Simulation summary

TASK gives tetragonal Be1 S2 Zn1 (P-4m2) a hole mass (harmonic mean over directions) of 0.488 m_e. AM05 predicts that monoclinic Cd1 Mg2 Te4 Zn1 (Cm) (ε = +1.5% along [010], all other strain components zero) has a computed smallest direct gap of 1.379 eV. MS2 gives dhcp Pd a mean Fermi velocity of 2.484 10⁵ m/s. MACE-MPA-0+D3(BJ) (machine-learned potential) predicts that trigonal Ca1 I1 O6 Rh1 (P312) has a bulk modulus of 92 GPa.